{"formula": "lone Ru ad-atom on V(110)", "xc": "PBEsol", "distance to the nearest V atom (at the easiest hop's saddle) [Å]": 2.20, "height above the clean surface's outermost atom (at the easiest hop's saddle) [Å]": 1.66, "Bader charge (at the easiest hop's saddle) [e]": -0.80, "magnitude of its Hirshfeld spin moment (at the easiest hop's saddle) [μB]": 0.00}